Computed values

We ran rev-vdW-DF2 on Hf2ZrS2Se4 (C2/m) (-2% biaxial strain in the (001) plane) and found that its average volume per atom is 23.7 A^3/atom.
When LaMg2As2 (C2/m) is calculated with optPBE-vdW, the average volume per atom is 24.5 A^3/atom.
When InGa3Al2P2As4 (P1) is calculated with GFN1-xTB (tight binding), the average volume per atom is 23.0 A^3/atom.
We ran LC-ωPBE on In3GaAs4 (P-4m2) (+1.5% biaxial strain in the (110) plane) and found that its average volume per atom is 25.8 A^3/atom.
When CdZn5S6 (R3m) is calculated with r2SCAN meta-GGA, the average volume per atom is 20.5 A^3/atom.
We ran r²SCAN+D3(BJ) on H4SnP2F2 (C2/m) (-2% biaxial strain in the (001) plane) and found that its average volume per atom is 14.0 A^3/atom.
We ran EAM (force field) on TaAu (P4/nmm) (-2.4% uniaxial strain along [100]) and found that its average volume per atom is 17.5 A^3/atom.
When Be3Zn2O5 (R3m) is calculated with MACE-MPA-0+D3(BJ) (machine-learned potential), the average volume per atom is 8.8 A^3/atom.
We ran MS1 on Ba2ZnAsP (Ima2) and found that its average volume per atom is 29.9 A^3/atom.
We ran r2SCAN meta-GGA on BeCd2Zn2Se5 (Imm2) and found that its average volume per atom is 23.8 A^3/atom.
We ran MACE-MPA-0+D3(BJ) (machine-learned potential) on Ba3SiO (Imma) (at 3 GPa) and found that its average volume per atom is 28.5 A^3/atom.
When ZnSiP2 (P-4m2) is calculated with vdW-DF3-opt2, the average volume per atom is 19.0 A^3/atom.
We ran PET-OMat-S (machine-learned potential) on Sr2Ag (Pnnm) and found that its average volume per atom is 43.9 A^3/atom.
We ran MACE-MPA-0 (machine-learned potential) on B3PAsSb (P3m1) (+0.8% uniaxial strain along [0001]) and found that its average volume per atom is 14.7 A^3/atom.
We ran DFT (PBEsol) on Bi2In2S5O (P1) (-1.5% biaxial strain in the (010) plane) and found that its average volume per atom is 22.7 A^3/atom.
We ran PET-OMAD-S+D3(BJ) (machine-learned potential) on Hg4BrCl5I2 (Fmm2) (remark: doubtful: it relaxed to a cell whose proportions differ from the given one's by over 8%) and found that its average volume per atom is 28.2 A^3/atom.